{"formula": "InGaTeSe", "sg": "P2/m, no. 10", "case": "-1.6% uniaxial strain parallel to [001]", "xc": "GGA-PBE", "mean density of states in a window of roughly ±0.4 eV centred on E_F [states/eV per atom]": 0.392, "total energy per atom referenced to zero strain [meV per atom]": 0.776, "uniaxial stress σ (positive in tension) [GPa]": -0.434}
{"formula": "Ba₂HfZrO₆ (barium hafnium zirconium oxide)", "sg": "Fm3̄m, no. 225", "case": "+1.5% uniaxial strain parallel to [110]", "xc": "GGA-PBE", "density [g/cc]": 7.028, "mean distance to the closest neighbouring atom [Å]": 2.277, "shortest Hf–X distance (X in the first shell) [Å]": 2.094, "longest Hf–neighbour distance in the first coordination sphere [Å]": 2.110, "mean transverse normal strain [%]": -0.359}